Calculated properties

We ran HSE on a Ga dopant on a Zr site (GaZr) in m-zirconia (charge 0, spin 1/2, about C1 symmetry, nucleus: O with 1 Ga at 2.03 Å and 2 Zr at 2.03 to 2.05 Å, 2.71 Å from the atom with the most spin) (remark: a lower, rearranged state exists) and found that its isotropic ¹⁷O hyperfine constant A_iso is -2.36 MHz, its axial component of the ¹⁷O hyperfine tensor, (A∥ − A_iso)/2 is -3.71 MHz, its ¹⁷O nuclear quadrupole coupling e²Qq/h is -0.98 MHz, its nuclear quadrupole coupling asymmetry η is 0.39, its Voronoi spin population of the atom is 0.018 electrons and its net p-electron spin within the atom's projector augmented-wave sphere is 0.017 electrons.

We ran PBE0-D3(BJ)/SMD//B3LYP-D4 on acidic Ge–Si hydrolysis (cluster: Ge(SiH₃)₃-SiH₃, model for: SiGe, etchant: aq. H₃O⁺) (3 extra explicit H2O, [etchant] = 1 M, direct, adduct-free alternative to the lowest pathway found) (remark: this method missed its lab check; ωB97M-V's barriers for Ge and SiGe are far above those from measured etch rates) and found that its free energy of activation ΔG_act (25 °C, max. rise from reactants or any prior minimum) is 209.4 kJ mol⁻¹.

When an O atom (bonded to 3 Zr at 2.07 to 2.19 Å; 1.6 Å from the defect's centre; 2.6 Å into the amorphous ZrO2 from the interface) at an O vacancy (charge +2; 4.1 Å into the amorphous ZrO2 from the interface) in a stack of a-ZrO₂-coated a-Al₂O₃ is calculated with r2SCAN ΔSCF on HSE06 geometries (remark: atoms' shifts narrowly missed their lab check; one small model of the interface; includes a wider rearrangement of the stack), the core-level shift (CLS) of O 1s from its mean binding energy inside the pristine (defect-free) amorphous ZrO₂ is 0.61 eV.

We ran r2SCAN+rVV10 on the ligand transfer F* + SiHCl(CH3)2 → Cl* + SiHF(CH3)2, which hands Cl to a top Sc atom (originally bonded to 5 F) on 5-fold site on the ScF₃(100) surface (surface unit cell of 1.62 nm²) (remark: not checked against measurements) and found that its reactant adsorption energy before reaction (negative means binding) is -1.03 eV, its ΔE_r from isolated reactants to desorbed products is -0.35 eV, its energy of reaction from the isolated reactants to the adsorbed products, without desorption is -1.09 eV and its product desorption energy is 0.74 eV.

We ran PBEsol on r2SCAN geometries on Rh impurity in dinickel silicide in #62 (rich limits from the elemental reference phases or the onset of spontaneous vacancy formation, neglecting secondary compound phases) (remark: the same calculation in r2SCAN missed its lab check) and found that its equilibrium E_a for Ni-vacancy-assisted diffusion from the ground-state site, Ni-rich is 2.44 eV and its Q (V_Ni mechanism, equilibrium, Si-rich, from the most stable site) is 1.51 eV.

We ran RPBE ΔSCF on r2SCAN+rVV10 geometries on a Xe atom (no bond to the surface) of reacted XeF2 (split into Xe (with no bond to the surface) and 2 × F (on Al)) on adsorbate-free Al (111) facet (at a coverage of 0.91/nm²) (remark: its lab check passed, but had no case like this; other products may be lower) and found that its BE(Xe 3d5/2) relative to the Fermi edge with single-line experimental calibration is 670.31 eV.

We ran HSE06 on r2SCAN+rVV10 geometries on HfO₂:(Y,Ta) in the polar Pca2₁ phase, on 6.25% and 6.25% of cation sites respectively ((001) thin film, in-plane biaxial strain 0%, one Hf₂₈Y₂Ta₂O₆₄ quasirandom supercell, homogeneous ferroelectric switching along the Pbcm path in which O²⁻ penetrates the cation planes) (remark: not checked against measurements) and found that its ferroelectric switching barrier is 192.6 meV per formula unit.

We ran optB86b-vdW on r2SCAN geometries on vacancy-mediated Ni diffusion in niobium disilicide in #180 (substituting for Nb, as a complex with a vacant Nb site) (remark: not checked against measurements) and found that its vacancy–solute binding energy, positive for attraction is 0.16 eV.

We ran RPBE on diffusion of the pair of substitutional Mg and a vacancy on Si sites along the (112)[1-10] symmetric tilt grain boundary in C11b MoSi2 (remark: not checked against measurements) and found that its segregation energy relative to the same defect in bulk MoSi₂ (negative = favourable) is -2.17 eV.

When the reaction of the H₂PO₄⁻ anion with Si(OSiH₃)₂(OH)–OH (model compound for SiO₂) that cleaves the Si–O linkage in water (3 additional explicit H₂O, etchant at 1 mol L⁻¹, associative reaction path) is calculated with ωB97M-V/C-PCM//B3LYP-D4 (remark: this method missed its lab check), the free energy of activation ΔG_act (25 °C, max. rise from reactants or any prior minimum) is 43.1 kJ mol⁻¹ and the decadic logarithm of the Eyring–Polanyi rate per bond in s⁻¹ at 25 °C with etchant at 1 mol dm⁻³ is 5.2.

When an O vacancy near the interface of HfO₂ on SiO₂ on Si(001) (2.3 Å on the a-SiO₂ side of interface 3, the second one between SiO₂ and HfO₂, site bonded to 2 Si atoms) is calculated with TASK (remark: one site in one model; one charge is only metastable; not converged with the cell's size; the same calculation in HSE06 missed its lab check), the E_t − E_v (+1/0), Si is -1.51 eV.

When GaN:As (P63mc, [As] = 2.7×10²¹ cm⁻³, 6.25% of N sites) (periodic dopants in charge state q = 0, undoped lattice parameters from r2SCAN, w/o SOC) is calculated with TASK on r2SCAN geometries (remark: not checked against measurements), the conduction-band velocity normalised to the undoped value, after correction for supercell folding, at the energy to which one electron per dopant would fill the band is 0.99, the retained spectral weight (unfolded conduction band, at the level for 1 electron/dopant) is 70 %, the As-projected weight of the conduction band at the E_F expected for one electron per dopant is 0.5 % and the pre-doping CB weight on the replaced atom at E_F for 1 e⁻ per dopant is 4.0 %.

When Y_Ti substitutional defect in amorphous TiSi (mean of the per-site values) is calculated with PBEsol on r2SCAN geometries (remark: not checked against measurements; a learned potential made the glass), the E_f of the substitutional defect relative to bulk Y and bulk Ti is 0.55 eV.

We ran r2SCAN-D4//ωB97X-D3(BJ) on the gas-phase ion-pair formation e⁻ + LaCl2(NMe2) → LaCl2⁻ + NMe2⁺ (rearranged) + e⁻ (remark: not checked against measurements) and found that its thermochemical threshold at 0 K is 8.28 eV.

We ran r2SCAN+rVV10 on the band of the rock of CH3 bonded to Si (the 3rd highest in wavenumber of 3 such; one mode per cell) at the reacting site after the step SiMe3(NMe2) → SiMe3* + NMe2* on clean β-Si₃N₄(0001) surface (1.5 nm² supercell) (remark: the product may have lower forms) and found that its relative contribution of the named vibration to the band is 76 %.

We ran r²SCAN on a Zn dopant on a N site (ZnN) in ditantalum nitride in #162 (lowest-energy inequivalent site, rich limits bounded by the elemental phases or spontaneous vacancy formation, competing compounds not considered) (remark: not checked against measurements) and found that its defect formation energy of dissolved Zn, Ta-rich chemical potentials, bulk Zn reference is 3.65 eV and its defect formation energy of dissolved Zn, N-rich chemical potentials, bulk Zn reference is 6.74 eV.